Calculated properties

Within r2SCAN, La8Co2Rh3 (C2/m) is found to have a field gradient Vzz (Co) of -4.42 ×10²¹ V/m², a field gradient's asymmetry (Co) of 0.97, a quadrupole coupling size (Co) of 44.9 MHz and a highest NQR line (Co) of 8.64 MHz.
ScNbPt6 (P4/mmm) was studied in r2SCAN, where its field gradient Vzz (Sc) equals 0.43 ×10²¹ V/m², its field gradient's asymmetry (Sc) equals 0.00, its quadrupole coupling size (Sc) equals 2.28 MHz, its highest NQR line (Sc) equals 0.488 MHz, its field gradient Vzz (Nb) equals 0.30 ×10²¹ V/m² and its field gradient's asymmetry (Nb) equals 0.00.
Within r2SCAN+rVV10, LaMgAuTe3 (P2_1/m) is found to have a field gradient Vzz (La) of -6.56 ×10²¹ V/m², a field gradient's asymmetry (La) of 0.79, a quadrupole coupling size (La) of 32.7 MHz, a highest NQR line (La) of 6.53 MHz, a field gradient Vzz (Mg) of 0.21 ×10²¹ V/m² and a field gradient's asymmetry (Mg) of 0.58.
Hf2Ti4TaNb2 (P-1) was studied in r2SCAN, where its field gradient Vzz (Hf) equals 16.9 ×10²¹ V/m², its field gradient's asymmetry (Hf) equals 0.14, its quadrupole coupling size (Hf) equals 1381 MHz, its highest NQR line (Hf) equals 295 MHz, its field gradient Vzz (Ta) equals 11.4 ×10²¹ V/m² and its field gradient's asymmetry (Ta) equals 0.98.
Within r2SCAN, BaIn3Sn (Cmcm) is found to have a field gradient Vzz (Ba) of 1.49 ×10²¹ V/m², a field gradient's asymmetry (Ba) of 0.17, a quadrupole coupling size (Ba) of 8.52 MHz, a highest NQR line (Ba) of 4.28 MHz, a field gradient Vzz (Sn) of 2.27 ×10²¹ V/m² and a field gradient's asymmetry (Sn) of 0.59.
Within r2SCAN, Ta2WRu5B2 (P4/mbm) is found to have a field gradient Vzz (Ta) of -17.7 ×10²¹ V/m², a field gradient's asymmetry (Ta) of 0.61, a quadrupole coupling size (Ta) of 1358 MHz, a highest NQR line (Ta) of 280 MHz, a field gradient Vzz (W) of -17.2 ×10²¹ V/m² and a field gradient's asymmetry (W) of 0.00.
Within r2SCAN, Ba3Sr2Pd (Immm) is found to have a field gradient Vzz (Sr) of -1.30 ×10²¹ V/m², a field gradient's asymmetry (Sr) of 0.04, a quadrupole coupling size (Sr) of 9.62 MHz, a highest NQR line (Sr) of 1.60 MHz, a field gradient Vzz (Pd) of -0.35 ×10²¹ V/m² and a field gradient's asymmetry (Pd) of 0.52.
Within r2SCAN+rVV10, Cs4V2Se7 (C2/m) is found to have a field gradient Vzz (V) of 3.38 ×10²¹ V/m², a field gradient's asymmetry (V) of 0.12, a quadrupole coupling size (V) of 4.25 MHz and a highest NQR line (V) of 0.909 MHz.